{"formula": "CdCoCu4O6", "sg": "Pmm2", "xc": "PBEsol+SOC", "remark": "not the ground state", "density of states within about 0.4 eV of the Fermi level [states/eV per atom]": 0.497, "largest spin moment on one atom [μB]": 2.407, "largest orbital moment on one atom, in size [μB]": 0.153}
{"formula": "Cl6Na2PbSr", "sg": "R3", "xc": "DSH", "theoretical band gap [eV]": 6.95}
{"formula": "Cs2HISe", "sg": "P2_1/m", "xc": "TASK", "theoretical band gap [eV]": 5.49}
{"formula": "Ta2WSnSe8", "sg": "P3m1", "xc": "rVV10", "remark": "without LO-TO splitting", "highest zone-center phonon frequency [cm-1]": 264}